formula	symmetry	method	result
monoclinic Pd3NiTiZr2As4	Pm, No. 6	r2SCAN	mean Zr Bader volume 13.9 Å³; mean Ti Bader volume 10.7 Å³; mean Ni Bader volume 13.1 Å³; mean Pd Bader volume 18.3 Å³; mean As Bader volume 20.9 Å³
Au8Al2Sn	C2/m	r2SCAN	mean Au Bader volume 20.8 Å³; mean Al Bader volume 6.2 Å³; mean Sn Bader volume 19.0 Å³
monoclinic BiSn4SbTe2	P2/m, No. 10	r²SCAN+rVV10	mean Sn Bader volume 26.0 Å³; mean Bi Bader volume 33.7 Å³; mean Sb Bader volume 33.0 Å³; mean Te Bader volume 35.8 Å³
rhombohedral Np3URb3S8	R-3m, No. 166	r²SCAN+rVV10	mean Rb Bader volume 28.5 Å³; mean U Bader volume 20.0 Å³; mean Np Bader volume 21.3 Å³; mean S Bader volume 33.3 Å³
triclinic LiInI4O12	P-1, No. 2	r²SCAN+rVV10	mean Li Bader volume 3.2 Å³; mean In Bader volume 11.5 Å³; mean I Bader volume 16.2 Å³; mean O Bader volume 15.5 Å³
monoclinic Au2NiGeO4	P2/m, No. 10	r²SCAN+U	mean Ni Bader volume 8.8 Å³; mean Au Bader volume 18.8 Å³; mean Ge Bader volume 6.4 Å³; mean O Bader volume 10.6 Å³
tetragonal BiNbZr2	P4/mmm, No. 123	r2SCAN	mean Zr Bader volume 17.7 Å³; mean Nb Bader volume 23.3 Å³; mean Bi Bader volume 29.1 Å³
orthorhombic Ga2AgBa3	Cmmm, No. 65	r2SCAN	mean Ba Bader volume 30.0 Å³; mean Ag Bader volume 37.3 Å³; mean Ga Bader volume 37.9 Å³
In8Ga3Bi2	C2/m	r2SCAN	mean In Bader volume 26.1 Å³; mean Ga Bader volume 21.6 Å³; mean Bi Bader volume 34.2 Å³
monoclinic barium gallate	C2, No. 5	r2SCAN	mean Ba Bader volume 26.8 Å³; mean Ga Bader volume 9.6 Å³; mean O Bader volume 18.6 Å³
Sr2ScTaS6	P21/c	r2SCAN	mean Sr Bader volume 18.4 Å³; mean Sc Bader volume 10.1 Å³; mean Ta Bader volume 11.9 Å³; mean S Bader volume 28.0 Å³
tetragonal Ga2Mg3	P4/mbm, No. 127	r2SCAN	mean Mg Bader volume 8.1 Å³; mean Ga Bader volume 37.5 Å³